DFT results

r2SCAN meta-GGA run on a-InGaZnO4 (cooling rate 270 K/ps), Zn atom (neighbours O at 1.94, 2.01 and 2.13 Å; H at 1.66 Å; nearest metal In at 3.02 Å; 1.48 Å from the defect) at an O vacancy holding one H (charge -1; as H on metal; the missing O was bonded to 1 In, 1 Ga and 1 Zn; nearest metals Zn at 1.5 Å, Ga at 2.0 Å, In at 2.8 Å, In at 3.2 Å and Ga at 3.3 Å) (remark: not checked against measurements; a learned potential made the glass; it may ionize in a larger cell; metals trap two of the electrons, and in HSE06 such forms are almost never as stable as charge +1; without the cell's charged background, about 0.2 eV higher per unit of positive charge; with the core hole its sign may differ) finished: initial-state ΔBE(Zn 1s) vs. the Zn mean in the defect-free film = 0.43 eV, change in the atom's initial-state Zn 1s binding energy on introducing the defect = 0.55 eV